We ran r2SCAN on a regular interfacial Si-N bond at polar 4H-SiC faces covered by nitrided SiO₂ (0.3 Å into the amorphous SiO2 from interface 1, the Si face, (0001), of 4H-SiC against nitrided SiO2, total charge 0, reaction: among the atoms of Si-N + HCl, a step that breaks Si-C and Cl-H and forms Si-Cl, Si-C and N-H) (remark: one path at one site in one model; a more direct path may be much lower; more than one step, with one saddle converged; the reactants have a lower arrangement; only H's modes are counted; not checked against measurements) and found that its zero-point energy contribution to the forward reaction barrier for hydrogen (¹H) is -0.060 eV, its zero-point correction to the forward migration or reaction barrier for ²H is -0.043 eV, its ZPE correction to the reverse activation energy (H) is -0.149 eV, its ZPE(transition state) − ZPE(final state) for deuterium is -0.105 eV, its ZPE correction to the reaction energy (H) is 0.089 eV and its difference in zero-point energy between products and reactants, with deuterium is 0.063 eV.
When a Si dangling bond (backed by two O and one Si) near the interface of SiO2 on Si(110) (1.4 Å into the amorphous SiO2 from interface 1, total charge -1, reaction: Si-H → H in one of that atom's back bonds) is calculated with r2SCAN (remark: one path at one site in one model; the bonds that change differ from those named; only H's modes are counted; the same calculation in HSE06 missed its lab check), the zero-point energy contribution to the forward reaction barrier for hydrogen (¹H) is -0.079 eV, the zero-point correction to the forward migration or reaction barrier for ²H is -0.056 eV, the ZPE correction to the reverse activation energy (H) is -0.060 eV, the ZPE(transition state) − ZPE(final state) for deuterium is -0.042 eV, the ZPE correction to the reaction energy (H) is -0.019 eV and the difference in zero-point energy between products and reactants, with deuterium is -0.014 eV.
When an interfacial O vacancy in Al-doped HfO₂/SiO₂ on Si(001) (2.3 Å into the amorphous SiO2 from interface 2, the first interface of SiO2 with HfO2, total charge 0, reaction: Si-Si + H2 → Si-H + H-Si) is calculated with r2SCAN (remark: one path at one site in one model; only H's modes are counted; not checked against measurements), the zero-point energy contribution to the forward reaction barrier for hydrogen (¹H) is 0.016 eV, the zero-point correction to the forward migration or reaction barrier for ²H is 0.012 eV, the ZPE correction to the reverse activation energy (H) is -0.119 eV, the ZPE(transition state) − ZPE(final state) for deuterium is -0.084 eV, the ZPE correction to the reaction energy (H) is 0.136 eV and the difference in zero-point energy between products and reactants, with deuterium is 0.096 eV.